Calculations on monoclinic NaNiO2 with HSE06 yield a calculated least direct gap of 2.54 eV.
With HSE06, we obtain for tetragonal Cs2TlMn2Cl7 [I4/mmm] a calculated least direct gap of 5.50 eV and a calculated band gap with spin-orbit coupling of 5.08 eV.
Calculations on tetragonal CoGaAlO4 [P4122] with HSE06 yield a calculated least direct gap of 4.04 eV.
With HSE06, we obtain for orthorhombic CH5BN2S [Pnma] a calculated least direct gap of 5.04 eV and a calculated band gap with spin-orbit coupling of 5.03 eV.
With HSE06, we obtain for tetragonal BaCa2SbAs [P4mm] a calculated least direct gap of 2.39 eV, a calculated band gap with spin-orbit coupling of 2.13 eV and a calculated least direct gap with spin-orbit coupling of 2.22 eV.
With HSE06, we obtain for orthorhombic CaZnF4 [Cmc21] a calculated least direct gap of 7.18 eV and a calculated band gap with spin-orbit coupling of 6.87 eV.
With HSE06, we obtain for trigonal Cs3V5O14 [P31m] a calculated least direct gap of 3.55 eV and a calculated band gap with spin-orbit coupling of 3.44 eV.
Calculations on triclinic KYGe2Br8 [P-1] with r²SCAN+rVV10 yield a calculated least direct gap of 3.23 eV.